Simulation summary

With r2SCAN+rVV10, we obtain for the reaction Si-O + H2S → Si-SH + H-O of one molecule with one Si-O bond in a-SiOCN (11 at.% H, Si40O40N18C10H14 supercell) (product structure for one 1.62 Å bond taken as typical, between an attacked Si with 3 O and 1 N nearest neighbours and a leaving O with 2 Si at 120° to the bond) (remark: the glass is a bond-switching model; the attacked bond doesn't fully break) a Bader charge on the attacked Si atom of 3.12 e, a q_Bader(leaving O) of -1.54 e, a Bader charge on the S atom of the molecule of -0.60 e and a QTAIM charge of the transferred H atom of 0.68 e.